Ruddlesden-Popper Ba2SnO4 in I4/mmm, at 1.5 GPa
functional: DFT-LDA
calculated band gap: 2.8 eV

zinc-blende InP in F-43m
functional: GW (G₀W₀@PBE)
calculated band gap: 1.2 eV
observed: band gap 1.35 eV (cubic (-43m))

sphalerite-type cadmium telluride, biaxially strained by -1.2% in the (001) plane
functional: PBE0
calculated band gap: 2.1 eV
observed: unstrained CdTe (zincblende, F-43m): band gap 1.56 eV (300 K)

fluorite-type strontium chloride in Fm-3m, cubic, +3% biaxial strain parallel to (001), zero out-of-plane strain
functional: DFT-LDA
calculated band gap: 4.9 eV
observed: unstrained SrCl2 (Fm-3m): band gap 7.5 eV

delafossite silver indium oxide in R-3m, rhombohedral, at 8 gigapascals
functional: HSE06@PBE
calculated band gap: 1.7 eV
observed: AgInO2 (R-3m) at ambient pressure: band gap 2.0 eV

pyrite-type rhodium diselenide
functional: r2SCAN meta-GGA
calculated band gap: 0.0 eV
observed: RhSe2 (IrSe2 structure, Pnma): optical gap 0.6 eV (polycrystal, n-type)

B19 AuCd
functional: DFT-LDA
calculated band gap: 0.0 eV

YAlN2 in P3m1, +1.5% biaxial strain in the (0001) plane
functional: HSE06@PBE
calculated band gap: 2.9 eV